According to rev-vdW-DF2, Ga7AlTe3Se5 (P3m1) (+1.5% biaxial strain in the (0001) plane, other dimensions held) has an elastic strain energy of 3.464 meV/atom and a mean in-plane stress σ_∥ (positive = tensile) of 1.413 GPa. According to r2SCAN+D3(BJ), ZrSeTe (P1) has an average DOS within approximately ±0.4 eV of the Fermi level of 0.156 states/eV per atom and an energy relative to the P21/m ordering of -0.733 meV/atom. As measured, Ni (Fm-3m) has a shear modulus of 79 GPa (fcc, commercial purity), a Young's modulus of 210 GPa (298 K) and a C11 of 246.5 GPa (single crystal, 293 K, adiabatic). According to DFT (PBEsol), fcc nickel has an average DOS within approximately ±0.2 eV of the Fermi level of 1.675 states/eV per atom, a Fermi velocity averaged over the Fermi surface of 2.790 10⁵ m/s, a spin polarization P close to the Fermi level of -79.82 %, a modulus of rigidity (Hill average) of 105.7 GPa, a VRH-averaged elastic modulus E of 274.4 GPa and a C11 of 312.5 GPa. According to DFT (r2SCAN), Ba3Mg2Cu2Bi4 (P-3m1) has a formation energy per atom of -0.73 eV/atom. At the PET-OMat-S+D3(BJ) (machine-learned potential) level, Hf3PtS2Se6 (P2/m) (+1% uniaxial strain along [010], other dimensions held) shows an elastic strain energy of 0.905 meV/atom and a uniaxial stress (+ tensile, − compressive) of 1.266 GPa. According to PBEsol+DMFT, Ba2FePbF6 (P4/mmm) (on the lattice of Ba2FePbO6) has a largest local d moment surviving at long times in the paramagnet of 2.982 μ_B and a maximum equal-time d-shell moment of 2.997 μ_B. According to DFT (PBEsol), V6WFe (Amm2) (remark: without LO-TO splitting) has a highest phonon wavenumber at q = 0 (without LO–TO splitting) of 320 1/cm. According to DFT (r2SCAN), RuCoPbO6 (P312) (-0.75% uniaxial strain along [0001]) has a length of lattice vector a of 5.049 Å, a length of lattice vector c of 4.862 Å, a ρ of 7.165 g/cm³, an average nearest-neighbor distance ⟨d_NN⟩ of 1.926 Å, a shortest Ru nearest-neighbour distance of 1.911 Å and a distance from Ru to its farthest first-shell neighbor of 1.911 Å.